Computed values

A15 ReMo3 by derived from r²SCAN and from Eliashberg theory (on PBEsol's linear response) → thermodynamic critical field at 0 K 109 mT
Zr6OsPb2 [P-62m] by derived from r²SCAN and from Eliashberg theory (on PBEsol's linear response) → thermodynamic critical field at 0 K 135 mT
LiPbSn2 [P4/mmm] by derived from r²SCAN and from Eliashberg theory (on PBEsol's linear response) → thermodynamic critical field at 0 K 25 mT